r2SCAN meta-GGA gives a neutral Ni-on-Cu antisite in Ni3CuAl4 (Pmmm) (32-atom cell) a density of states N(E) averaged over approximately E_F ± 0.4 eV of 0.349 states/eV per atom.
HSE06 hybrid DFT gives Pd5BiSe (P4/mmm) a density of states N(E) averaged over approximately E_F ± 0.4 eV of 0.457 states/eV per atom.